Calculated properties

1. RhO<sub>2</sub>/6H-SiC(000-1) metal-semiconductor junction: r2SCAN meta-GGA specific interface energy γ<sub>i</sub> -3.89 J m-2